Computed values

formula, symmetry, system, method, result
monoclinic CaGe2O5, -, +1% biaxial strain parallel to (001), rigid-ion Morse (force field), energy relative to the unstrained structure 1.771 meV/atom; average in-plane stress (tensile positive) 2.361 GPa
tetragonal WPd4, I4/m, -, vdW-DF3-opt1, calculated energy band gap 0.0 eV